[r2SCAN] β-SrUO4(102) surface: surface energy per unit area = 0.8 J/m2
[r2SCAN] ScGe5 [Cmcm], (001) surface: surface energy per unit area = 0.8 J/m2
[r2SCAN+U] NiMn4O5(310) surface [I4/m, No. 87]: surface energy per unit area = 0.8 J/m2
[r2SCAN] Pd4AgHg3 [Cmmm], (001) surface: surface energy per unit area = 1.2 J/m2
[r2SCAN] Na2Ba3Sr3Ca2B6N12(01-1) surface [P-1, No. 2] (remark: may be polar): surface energy per unit area = 1.1 J/m2
[r2SCAN+rVV10] LiMgMnIn14As16(100) surface [Fmm2, No. 42]: surface energy per unit area = 0.7 J/m2
[r2SCAN+rVV10] Mg8MoCd7AlSn15As32(110) surface [P-4, No. 81]: surface energy per unit area = 0.7 J/m2
[r2SCAN] Pr2Ti2O5S2(001) surface [I4/mmm, No. 139]: surface energy per unit area = 0.3 J/m2
[r2SCAN] AcGe3(01-15) surface [R-3m, No. 166] (remark: perhaps lowered by a distortion): surface energy per unit area = 0.6 J/m2
[r2SCAN] Y5ZrN6 [P63/mmc], (10-18) surface: surface energy per unit area = 1.8 J/m2
[r2SCAN] ordered Ga0.75Al1.25O3(0001) surface [R3c, No. 161]: surface energy per unit area = 1.7 J/m2
[r2SCAN] Li3Sb(OH)6Cl2(01-15) surface [R-3m, No. 166]: surface energy per unit area = 0.3 J/m2
[r2SCAN+U+rVV10] Na2Cu(SO4)2(001) surface [C2/m, No. 12]: surface energy per unit area = 0.3 J/m2
[r2SCAN] NaZr2N3(010) surface [Immm, No. 71]: surface energy per unit area = 0.9 J/m2
[r2SCAN] orthorhombic Mn2B(133) surface: surface energy per unit area = 2.5 J/m2
[r2SCAN] Hf9N4S8 [P-3m1], (01-11) surface: surface energy per unit area = 0.8 J/m2
[r2SCAN] BaPt2Sn [P63/mmc], (0001) surface, another cut: surface energy per unit area = 0.9 J/m2
[PBEsol] LaB2C(01-12) surface [R-3m, No. 166]: surface energy per unit area = 1.3 J/m2
[r2SCAN] Y2CO [I41/amd], (105) surface: surface energy per unit area = 1.4 J/m2
[r2SCAN+U] CuBe3CoO5(11-20) surface [P63mc, No. 186], no spin: surface energy per unit area = 1.7 J/m2
[r2SCAN] Pt3Ga2GeSi3(031) surface [Pmmn, No. 59]: surface energy per unit area = 1.0 J/m2
[r2SCAN+rVV10] GeS2(111) surface [I213, No. 199]: surface energy per unit area = 0.3 J/m2
[r2SCAN+rVV10] KCuHfS3(011) surface [Cmcm, No. 63]: surface energy per unit area = 0.6 J/m2
[r2SCAN] TaP(105) surface [I41md, No. 109]: surface energy per unit area = 2.6 J/m2